{"formula": "cubic double perovskite cesium silver indium bromide", "xc": "r²SCAN+rVV10", "total magnetic moment per atom [μB/atom]": 0.00}